crystal	space group	system	functional	result
Zr2Ta3NbN2	P4mm	+0.8% biaxial strain in the (001) plane	DFT (r2SCAN)	near-Fermi-level density of states (DOS, window half-width ≈ 0.2 eV) 0.610 states/eV per atom; elastic strain energy 1.732 meV/atom; mean in-plane normal stress in the tension-positive convention 2.323 GPa
Zr3S4Te2	C2/m	-	optB88-vdW	near-Fermi-level density of states (DOS, window half-width ≈ 0.2 eV) 0.177 states/eV per atom
Ta7Cr	Pmmm	-	MS-B86bl	near-Fermi-level density of states (DOS, window half-width ≈ 0.2 eV) 1.094 states/eV per atom
Ta8Re	I4/mmm	-	hybrid DFT (HSE06)	near-Fermi-level density of states (DOS, window half-width ≈ 0.2 eV) 0.794 states/eV per atom